{"formula": "an isolated pair of neutral Sr and La atoms", "case": "lowest electronic state found", "xc": "scalar-relativistic r2SCAN", "energy of the next electron configuration found above the lowest (0.35 Å apart) [eV]": 0.09, "energy of the next electron configuration found above the lowest (0.5 Å apart) [eV]": 0.80, "energy of the next electron configuration found above the lowest (0.6 Å apart) [eV]": 0.66, "energy of the next electron configuration found above the lowest (0.7 Å apart) [eV]": 0.61, "energy of the next electron configuration found above the lowest (0.8 Å apart) [eV]": 0.81, "energy of the next electron configuration found above the lowest (0.9 Å apart) [eV]": 0.91}